Q: What does a learned potential, on a structure that the potential relaxed and DFT didn't give for Bi2HgF8 (space group P-1)?
A: The MLIP-relaxed volume (no DFT relaxation) is 13.73 Å3/atom, the energy of formation ΔE_f from a machine-learned interatomic potential at the geometry optimized with that potential rather than DFT is -2.114 eV/atom and the ML-potential decomposition energy (negative if stable, structure relaxed by the potential and not by DFT) is 31 meV/atom.

Task: estimate the r2SCAN+rVV10 result for CsNaLa2O4 (space group P-1).
Answer: computed electronic band gap 3.74 eV

Q: What does G₀W₀@r2SCAN (with r2SCAN's spin-orbit coupling added) give for ZnTe (space group F-43m)?
A: The computed ΔE_g (direct minus fundamental, SOC-corrected G0W0) is 0.00 eV.

Task: estimate the r2SCAN+rVV10 result for hexagonal Ni2O(CN2) (space group No. 187).
Answer: total magnetic moment per atom 0.00 Bohr magnetons per atom

Task: estimate the r2SCAN+rVV10 result for tetragonal Zr3O4Te2 (space group No. 129).
Answer: total magnetic moment per atom 0.00 Bohr magnetons per atom

Q: What does DFT (r2SCAN) give for tetragonal CaCoC (space group No. 131)?
A: The largest atomic magnetic moment is 1.66 μB, the spontaneous magnetization is 0.00 T, the magnitude of the spin polarisation P at the Fermi energy is 0.0 % and the min(E_non-FM) − E_FM is -131.3 meV per magnetic atom.

Task: estimate the DFT (r2SCAN) result for tetragonal Mn5Si2P (space group No. 140).
Answer: average volume per atom 12.7 Å3/atom

Task: estimate the hybrid DFT (HSE06) result for Na3HfF7 (space group Cm).
Answer: total magnetic moment per atom 0.00 Bohr magnetons per atom

Task: estimate the DFT (r2SCAN) result for Lu2Fe3Co (space group R-3m).
Answer: total magnetic moment per atom 1.16 Bohr magnetons per atom

Q: What does hybrid DFT (HSE06) give for rhombohedral BaTeF6 (space group No. 166)?
A: The computed electronic band gap is 5.12 eV.

Q: What does DFT (r2SCAN) give for hexagonal Ta4Co3 (space group No. 191)?
A: The largest atomic magnetic moment is 1.20 μB, the spontaneous magnetization is 0.00 T, the magnitude of the spin polarisation P at the Fermi energy is 0.0 % and the min(E_non-FM) − E_FM is -9 meV per magnetic atom.

Task: estimate the r2SCAN+rVV10 result for cubic SiCCl4F4 (space group No. 215).
Answer: ρ_calc 1.93 g/cm^3, E_hull (compound itself excluded from the hull) 45 meV/atom and energy of cohesion 3.94 eV/atom

Q: What does DFT (r2SCAN) give for orthorhombic FeNiGe (space group No. 62)?
A: The largest atomic magnetic moment is 2.73 μB, the spontaneous magnetization is 0.00 T, the magnitude of the spin polarisation P at the Fermi energy is 0.0 % and the min(E_non-FM) − E_FM is -21.9 meV per magnetic atom.

Q: What does DFT (r2SCAN) give for cubic sodium selenate (space group No. 227)?
A: The ρ_calc is 3.64 g/cm^3, the E_hull (compound itself excluded from the hull) is 55 meV/atom and the energy of cohesion is 3.73 eV/atom.
In experiments on Na2SeO4 (Fddd), the density is 3213 kg/m³, or 3.213 g/cm³ (290 K).

Task: estimate the r2SCAN linear response, mean field result for orthorhombic Na2CoS2 (space group No. 72).
Answer: linear-response MFA antiferromagnetic transition temperature T_N 474 K

Task: estimate the DFT (r2SCAN) result for orthorhombic lutetium oxyhydroxide (space group No. 31).
Answer: ρ_calc 7.94 g/cm^3 and energy of cohesion 5.90 eV/atom